Within DFT (PBEsol), As randomly substituted for Mo in Mo in No. 229 (defect-to-lattice-site ratio 3.0:100) is found to have a shortest As–As distance of 3.00 Å, a smallest separation between any arsenic atom and its nearest molybdenum neighbour of 2.60 Å and a shortest Mo–Mo distance of 2.66 Å.